Computed values

O at the Σ5 (001) twist grain boundary in bcc Mo, one solute atom per 0.99 nm² by r²SCAN (remark: not checked against measurements) => interstitial free-surface segregation energy relative to bulk Mo, solute left where the cleavage places it (negative when bound) -3.72 eV